Formula	Space group	System	Theory	Remark	Result
CsSeS	P21/c	-	r2SCAN+rVV10	-	bulk modulus K 17 GPa
RbKTa<sub>2</sub>O<sub>6</sub>	Fm-3m, no. 225	-	the study of doping limits (r2SCAN, against HSE06's band edges)	-	p-type Fermi-level pinning energy above the valence-band maximum 0.96 eV; upper limit of the Fermi level under n-type doping, measured down from the CBM -1.13 eV
O3-NaScO<sub>2</sub>	-	-	G0W0 from r2SCAN, before the exciton	-	computed G0W0 band gap without excitonic effects 6.91 eV
AsTe2	C2	-	r2SCAN+D4	-	enthalpy of formation 0.03 eV per atom
Ca<sub>2</sub>YAgAsBr<sub>5</sub>	P-3m1, no. 164	neutral Br vacancy (VBr)	r2SCAN+rVV10	-	total magnetic moment difference (cell with one vacancy minus perfect cell) 1 μB
AcTa2Ru3	P4/mmm	-	DFT (r2SCAN)	-	surface energy of the most stable facet and termination 0.37 J m⁻²; work function of the most stable termination of the lowest-energy surface 2.02 eV
chalcopyrite-type CuPN<sub>2</sub> (112) surface	-	-	DFT (r2SCAN)	may be polar	E<sub>surf</sub> 1.63 J m⁻²
Mg<sub>7</sub>Be<sub>16</sub>N<sub>15</sub>	C2/m, no. 12	-	SCAN	-	enthalpy of formation -1.19 eV per atom